DFT results

compound  space group  theory  ΔE$_{f}$ [eV per atom]
tetragonal Al2 B1 Ir2 La1  #123  DFT-LDA  -0.7
cubic P1 Rh1 Ru1  #216  BLYP  -0.4
tetragonal Be4 Cd1 Te5  #119  DFT-LDA  -0.3
tetragonal Ag4 La1 Zn2  #139  HSE  -0.2
rhombohedral F6 Pb1 Pd1  #148  r²SCAN+rVV10  -1.9
rhombohedral Cl3 Ge1 Na1  #161  rSCAN  -1.4
orthorhombic In1 Ni2 Sn5 Sr2  #38  GGA-PBEsol  -0.5
Ti2MoAl  P42/mmc  DFT-LDA  -0.2